Calculated properties

Q: What does r2SCAN+rVV10 give for dicarbonyl(cyclopentadienyl)cobalt adsorbed on a full inhibitor layer of aniline (bound by aniline → C6H6N* + ½ H2; 1.9 per nm²) on bare Ru(0001) (1.57 nm² cell)?
A: The nearest-neighbor distance from the molecule's C to surface Ru is 2.07 Å, the vertical distance of the precursor's Co above the undisturbed layer's highest heavy atom is 0.2 Å and the net Bader charge on the adsorbed molecule is -1.35 e.